## HfTe4 (#124), (110)-oriented surface, 9.2 Å slab
HSE06 results
remark: doubtful: it includes the strain energy of another functional's geometry
surface energy: 0.0 J/m2